First-principles data

[Ge(H₂PO₄)₂(OH)₃]- (solvent: water), trigonal bipyramidal, singlet, ligand bound by 2 phosphoryl O, protonated at phosphoryl O ×4; ligand, in any protonation state: phosphate | ωB97M-V/SMD//B3LYP-D4 with no outer waters | lowest Wiberg bond order from Ge to the ligand's phosphoryl O 0.48 | maximal Wiberg bond index from Ge to a ligand phosphoryl O atom 0.49 | smallest Wiberg bond order among the Ge–OH bonds 0.70 | max. WBI(Ge–OH) 0.77